We ran r2SCAN on a (0 1 1)-oriented surface of BaRuO4 (space group P2_1/c) (outermost layer O, subsurface O and BaRu) and found that its surface energy is 0.32 J/m².